We ran HSE06 on near-interface N_O in an a-HfO<sub>2</sub>/a-InGaZn<sub>4</sub>O<sub>7</sub> stack (a-InGaZn<sub>4</sub>O<sub>7</sub> side, 2.9 Å from interface 2, local coordination 1 Ga + 3 Zn) (remark: one site in one model; a metastable level; the glass itself may hold the carrier; this method missed its lab check) and found that its (0/-1) charge transition level above the a-InGaZn<sub>4</sub>O<sub>7</sub> VBM is 1.76 eV, its trap depth below the conduction band of amorphous InGaZn<sub>4</sub>O<sub>7</sub>, 0/-1 transition is 0.71 eV, its (0/-1) charge transition level above the a-HfO<sub>2</sub> VBM is 1.79 eV and its trap depth below the conduction band of amorphous HfO<sub>2</sub>, 0/-1 transition is 3.76 eV.

When N on O's site near the interface of amorphous Al2O3 on amorphous InGaZn4O7 (6.4 Å into the amorphous InGaZn4O7 from interface 1, at a site bonded to 1 Ga + 1 In + 2 Zn) is calculated with r2SCAN (remark: one site in one model; a metastable level in HSE06; the glass itself may hold the carrier; includes a wider rearrangement of the stack; the same calculation in HSE06 missed its lab check), the (+2/-1) charge transition level above the a-InGaZn<sub>4</sub>O<sub>7</sub> VBM is 0.55 eV and the (+1/0) charge transition level above the a-InGaZn<sub>4</sub>O<sub>7</sub> VBM is 0.82 eV.